Calculated properties

formula, system, functional, frozen-host frequency of the lowest-lying of the three vibrational modes of the hydrogen atom [cm-1], intermediate frequency among the three frozen-host vibrational modes of the hydrogen atom [cm-1], "H vibrational frequency (highest of three modes, frozen lattice) [cm-1]"
surface-bound atomic hydrogen on rhodium (100), "most favorable site of the most weakly adsorbed atom at a surface coverage of 10.4 H atoms per nm² (6 per supercell), the rest left on the surface", rev-vdW-DF2, 342, 985, 1312
subsurface H interstitial in Si-terminated RhSi(011) with the MnP structure, "lattice axes b < a < c, H coverage 10.1 nm⁻² (8 atoms per cell), most weakly bound adatom in its most stable site up to 2.15 Å deep, other adatoms remaining on the surface", rev-vdW-DF2, 610, 987, 1206